Computed values

PtTl2 (I4/mcm), neutral Tl interstitial, 24-atom cell | PBE | near-Fermi-level density of states (DOS, window half-width ≈ 0.4 eV) 0.449 states/eV per atom